DFT results

WNi2Rh3 (Cmmm, #65) / r2SCAN / heat of formation -0.12 eV/atom
HfCo3P2 (C2/m, #12) / r2SCAN / heat of formation -0.80 eV/atom
Na2CeCl5 (Cmcm) / r2SCAN+U / heat of formation -2.34 eV/atom
LaRhAg (Pmma, #51) / r2SCAN / heat of formation -0.46 eV/atom
La2Mg6Ag3 (P-62m, #189) / r2SCAN / heat of formation -0.12 eV/atom
Ni3TeO8 (P2, #3) / r2SCAN+U / heat of formation -0.89 eV/atom
Zr3Ru4Al (R-3m) / r2SCAN / heat of formation -0.75 eV/atom
Zn2MnAl3S8 (R-3m, #166) / r2SCAN / heat of formation -1.12 eV/atom
ScNiZn (P-62m, #189) / r2SCAN / heat of formation -0.44 eV/atom
nickel chromite (NiCr2O4) (Ima2, #46) / r2SCAN+U / heat of formation -2.03 eV/atom [measured: NiCr2O4 (phase not stated): formation enthalpy = -342 kcal/mol (298 K)]
Sr2NiIrGe2 (Ibam, #72) / r2SCAN+rVV10 / heat of formation -0.58 eV/atom
Tl2Au4S3 (Pmmn, #59) / r2SCAN / heat of formation -0.31 eV/atom
RbSbH2Cl8 (P-1, #2) / r2SCAN+rVV10 / heat of formation -1.09 eV/atom
Sr4Ca8Mg (C2/m, #12) / r2SCAN / heat of formation 0.02 eV/atom
Y6CTe2 (P21/c, #14) / r2SCAN+rVV10 / heat of formation -0.82 eV/atom
Ti3CrAl2 (Cmmm, #65) / r2SCAN / heat of formation -0.29 eV/atom